Simulation summary

Compound, System, Method, Remark, Mean energy of the lowest minority-spin Mn d level in the conduction band (above the valence band edge) [eV], Bottom of the lowest minority-spin Mn d level in the conduction band (above the valence band edge) [eV], Top of the lowest minority-spin Mn d level in the conduction band (above the valence band edge) [eV], Filling of the lowest minority-spin Mn d level in the conduction band [%], Share on Mn of the lowest minority-spin Mn d level in the conduction band [%]
"Mn-doped 4H-SiC (P6₃mc, 1.3×10²¹ cm⁻³, 2.78% of Si sites substituted)", "periodic array of neutral dopants, site beside 4 C (quasi-cubic), at the undoped r2SCAN lattice, site symmetry 3m, no spin-orbit coupling", HSE06 on r2SCAN geometries, "not checked against measurements; another form is close in energy, and other methods may prefer it", 4.04, 3.71, 4.34, 0.0, 66